First-principles data

Within rev-vdW-DF2, a vanadium substituent on the W sublattice of unsupported monolayer 2H-WSe2 (remark: a lower bound, as the guest's own compounds aren't counted; not checked against measurements) is found to have an E^f(q = 0) at the W-rich limit, V chemical potential set by bulk bcc V of -0.22 eV and an E^f(q = 0) at the Se-rich limit, V chemical potential set by bulk bcc V of -1.70 eV.